Formula, Symmetry, Functional, Result
CoNi₆Ga, P4/mmm, r2SCAN, bulk modulus K 209 GPa
BaYMnTe4, P21/m, r²SCAN+rVV10 shifted to the HSE06 gap, "refractive index n for 589 nm light polarised nearly perpendicular to (010) 1.82; refractive index (589 nm, nearly ⊥ ab plane) 3.37; real part of the refractive index at 589 nm with the electric field 4° off the a axis 3.61"
KCe₂Br₈, P-1, HSE06, calculated E_gap 0.0 eV
Sr₂ZnAs₂, P-6m2, r²SCAN+rVV10, shortest Zn–As bond length 2.50 Å; shortest Sr–As bond length 3.04 Å
SrHgSiS₄, Ama2, r²SCAN+rVV10, per-atom electron population of the occupied Hg(5d) states 9.9; normalized first moment of the occupied Hg 5d projected density of states about the VBM -6.36 eV; per-atom electron population of the occupied Si(3p) states 2.2; per-atom electron population of the occupied S(3p) states 4.9; normalized first moment of the occupied S 3p projected density of states about the VBM -2.43 eV
Mg₄In₂Bi, I-42d, r2SCAN, average volume per atom 25 Å3/atom
RaAsH, R3m, r²SCAN+rVV10, electric field gradient (EFG) Vzz at radium nuclei -0.69 ×10²¹ V/m²; EFG asymmetry parameter η at the Ra site 0.00; electric field gradient (EFG) Vzz at arsenic nuclei 27.7 ×10²¹ V/m²; EFG asymmetry parameter η at the As site 0.00; unsigned quadrupole coupling constant (QCC) of As 208 MHz; maximum arsenic nuclear quadrupole resonance (NQR) frequency 104 MHz
NbPd₂Zn₃, P4/mmm, r2SCAN, "absorption cross section per particle volume (C_abs/V) for a small sphere immersed in water, 400 to 700 nm 17 μm²/μm³; absorption cross section per particle volume (C_abs/V) for a small sphere immersed in water, 700 to 1350 nm 4.4 μm²/μm³"